## Cl6 K1 Mn2 Na1 (space group C2/c)
r²SCAN+U+rVV10 results
electron effective mass for density of states calculations: 0.60 m_0
300 K effective density of conduction-band states NC: 1.2e+19 cm^-3
energy offset of the next same-spin conduction band: 0.27 eV
hole effective mass mh*: 18 m_0
valence band DOS mass: 12 m_0
hole effective density of states (Nv) at 300 K: 1e+21 cm^-3

## C2 Na1 O6 Tm1 (space group C2/c)
r²SCAN results
electron effective mass for density of states calculations: 1.1 m_0
300 K effective density of conduction-band states NC: 3e+19 cm^-3
energy distance from the lowest conduction band to the next: 0.82 eV
hole effective mass mh*: 2.6 m_0
valence band DOS mass: 4.1 m_0
hole effective density of states (Nv) at 300 K: 2.1e+20 cm^-3

## As2 Li2 Na1 Y1 (space group P-3m1)
r²SCAN results
electron effective mass for density of states calculations: 1.4 m_0
300 K effective density of conduction-band states NC: 3.9e+19 cm^-3
energy distance from the lowest conduction band to the next: 1.86 eV
hole effective mass mh*: 0.31 m_0
valence band DOS mass: 0.57 m_0
hole effective density of states (Nv) at 300 K: 1.1e+19 cm^-3

## Al1 O2 Tl1 (space group R32)
r²SCAN results
electron effective mass for density of states calculations: 3.0 m_0
300 K effective density of conduction-band states NC: 1.3e+20 cm^-3
energy distance from the lowest conduction band to the next: 1.33 eV
hole effective mass mh*: 1.3 m_0
valence band DOS mass: 1.4 m_0
hole effective density of states (Nv) at 300 K: 4.4e+19 cm^-3

## O12 Sm5 V2 (space group C2/m)
r²SCAN+U results
electron effective mass for density of states calculations: 7.3 m_0
300 K effective density of conduction-band states NC: 4.9e+20 cm^-3
energy offset of the next same-spin conduction band: 0.51 eV
hole effective mass mh*: 11 m_0
valence band DOS mass: 9.9 m_0
hole effective density of states (Nv) at 300 K: 7.9e+20 cm^-3

## O6 Sb2 Sr1 (space group P63/mcm)
r²SCAN results
electron effective mass for density of states calculations: 0.44 m_0
300 K effective density of conduction-band states NC: 7.3e+18 cm^-3
energy distance from the lowest conduction band to the next: 0.76 eV
hole effective mass mh*: 2.3 m_0
valence band DOS mass: 3.7 m_0
hole effective density of states (Nv) at 300 K: 1.8e+20 cm^-3

## Cr1 Ga1 O6 V1 (space group P42nm)
r²SCAN+U results
electron effective mass for density of states calculations: 4.2 m_0
300 K effective density of conduction-band states NC: 2.2e+20 cm^-3
energy offset of the next same-spin conduction band: 0.00 eV
ΔE from CBM to opposite-spin CBM: 0.78 eV
hole effective mass mh*: 1.6 m_0
valence band DOS mass: 1.5 m_0

## Ba1 Ca2 Cl8 Pu1 (space group P2/m)
r²SCAN+rVV10 results
electron effective mass for density of states calculations: 0.51 m_0
300 K effective density of conduction-band states NC: 9.1e+18 cm^-3
energy offset of the next same-spin conduction band: 0.17 eV
ΔE from CBM to opposite-spin CBM: 0.25 eV
hole effective mass mh*: 22 m_0
valence band DOS mass: 13 m_0

## Ag1 F5 Ti1 (space group Immm)
r²SCAN results
electron effective mass for density of states calculations: 7.0 m_0
300 K effective density of conduction-band states NC: 4.7e+20 cm^-3
energy distance from the lowest conduction band to the next: 0.10 eV
hole effective mass mh*: 2.8 m_0
valence band DOS mass: 7.0 m_0
hole effective density of states (Nv) at 300 K: 4.7e+20 cm^-3

## OsC6N4H8Cl4 (space group P-1)
r²SCAN+rVV10 results
electron effective mass for density of states calculations: 7.0 m_0
300 K effective density of conduction-band states NC: 4.6e+20 cm^-3
energy offset of the next same-spin conduction band: 0.10 eV
hole effective mass mh*: 31 m_0
valence band DOS mass: 13 m_0
hole effective density of states (Nv) at 300 K: 1.2e+21 cm^-3

## F6 K2 Ni1 Rh1 (space group I4/mmm)
r²SCAN+U results
electron effective mass for density of states calculations: 2.8 m_0
300 K effective density of conduction-band states NC: 1.2e+20 cm^-3
energy offset of the next same-spin conduction band: 1.73 eV
ΔE from CBM to opposite-spin CBM: 0.70 eV
hole effective mass mh*: 2.3 m_0
valence band DOS mass: 5.0 m_0

## C14H15ClN2O (space group P-1)
r²SCAN+rVV10 results
electron effective mass for density of states calculations: 9.5 m_0
300 K effective density of conduction-band states NC: 7.4e+20 cm^-3
energy distance from the lowest conduction band to the next: 0.15 eV
hole effective mass mh*: 11 m_0
valence band DOS mass: 7.2 m_0
hole effective density of states (Nv) at 300 K: 4.9e+20 cm^-3

## Cr3 Cs1 O8 (space group Pnma)
r²SCAN+U results
electron effective mass for density of states calculations: 7.5 m_0
300 K effective density of conduction-band states NC: 5.1e+20 cm^-3
energy offset of the next same-spin conduction band: 0.00 eV
hole effective mass mh*: 29 m_0
valence band DOS mass: 17 m_0
hole effective density of states (Nv) at 300 K: 1.8e+21 cm^-3

## H1 N1 Sr1 (space group Pnma)
r²SCAN results
electron effective mass for density of states calculations: 1.1 m_0
300 K effective density of conduction-band states NC: 2.9e+19 cm^-3
energy distance from the lowest conduction band to the next: 0.00 eV
hole effective mass mh*: 1.0 m_0
valence band DOS mass: 1.3 m_0
hole effective density of states (Nv) at 300 K: 3.6e+19 cm^-3

## Nd1 Se2 (space group P21/c)
r²SCAN+rVV10 results
electron effective mass for density of states calculations: 0.38 m_0
300 K effective density of conduction-band states NC: 5.8e+18 cm^-3
energy distance from the lowest conduction band to the next: 0.89 eV
hole effective mass mh*: 0.19 m_0
valence band DOS mass: 1.7 m_0
hole effective density of states (Nv) at 300 K: 5.5e+19 cm^-3

## Ra2CmO4 (space group Pbam)
r²SCAN results
electron effective mass for density of states calculations: 3.6 m_0
300 K effective density of conduction-band states NC: 1.7e+20 cm^-3
energy offset of the next same-spin conduction band: 0.09 eV
hole effective mass mh*: 4.3 m_0
valence band DOS mass: 8.2 m_0
hole effective density of states (Nv) at 300 K: 5.9e+20 cm^-3

## Ba2 Ni1 O8 P2 (space group P21/c)
r²SCAN+U results
electron effective mass for density of states calculations: 30 m_0
300 K effective density of conduction-band states NC: 4.1e+21 cm^-3
energy offset of the next same-spin conduction band: 0.00 eV
hole effective mass mh*: 35 m_0
valence band DOS mass: 16 m_0
hole effective density of states (Nv) at 300 K: 1.5e+21 cm^-3

## CrPaSe4 (space group C2/c)
r²SCAN results
electron effective mass for density of states calculations: 2.5 m_0
300 K effective density of conduction-band states NC: 1e+20 cm^-3
energy offset of the next same-spin conduction band: 0.00 eV
ΔE from CBM to opposite-spin CBM: 0.44 eV
hole effective mass mh*: 0.74 m_0
valence band DOS mass: 0.79 m_0

## Cl8 K2 Tl1 U1 (space group P2/m)
r²SCAN+U results
electron effective mass for density of states calculations: 9.8 m_0
300 K effective density of conduction-band states NC: 7.7e+20 cm^-3
energy offset of the next same-spin conduction band: 0.00 eV
ΔE from CBM to opposite-spin CBM: 0.47 eV
hole effective mass mh*: 1.6 m_0
valence band DOS mass: 3.2 m_0

## As2 Cd1 Mg1 Rb2 (space group P-4m2)
r²SCAN+rVV10 results
electron effective mass for density of states calculations: 0.14 m_0
300 K effective density of conduction-band states NC: 1.3e+18 cm^-3
energy distance from the lowest conduction band to the next: 0.65 eV
hole effective mass mh*: 0.59 m_0
valence band DOS mass: 1.9 m_0
hole effective density of states (Nv) at 300 K: 6.4e+19 cm^-3

## O6 Pb2 Ti1 Zr1 (space group P4mm)
r²SCAN results
electron effective mass for density of states calculations: 3.2 m_0
300 K effective density of conduction-band states NC: 1.4e+20 cm^-3
energy distance from the lowest conduction band to the next: 0.11 eV
hole effective mass mh*: 0.62 m_0
valence band DOS mass: 1.0 m_0
hole effective density of states (Nv) at 300 K: 2.7e+19 cm^-3

## Cr1 O8 P2 Sr1 Zn1 (space group P-1)
r²SCAN+U results
electron effective mass for density of states calculations: 0.70 m_0
300 K effective density of conduction-band states NC: 1.5e+19 cm^-3
energy offset of the next same-spin conduction band: 0.13 eV
hole effective mass mh*: 13 m_0
valence band DOS mass: 12 m_0
hole effective density of states (Nv) at 300 K: 1e+21 cm^-3

## Ca2 In1 Mn1 O5 (space group P21)
r²SCAN+U results
electron effective mass for density of states calculations: 1.9 m_0
300 K effective density of conduction-band states NC: 6.5e+19 cm^-3
energy offset of the next same-spin conduction band: 0.06 eV
hole effective mass mh*: 4.9 m_0
valence band DOS mass: 16 m_0
hole effective density of states (Nv) at 300 K: 1.7e+21 cm^-3

## PbS2 (space group Pa-3)
r²SCAN+rVV10 results
electron effective mass for density of states calculations: 5.2 m_0
300 K effective density of conduction-band states NC: 3e+20 cm^-3
energy distance from the lowest conduction band to the next: 0.00 eV
hole effective mass mh*: 0.32 m_0
valence band DOS mass: 0.66 m_0
hole effective density of states (Nv) at 300 K: 1.3e+19 cm^-3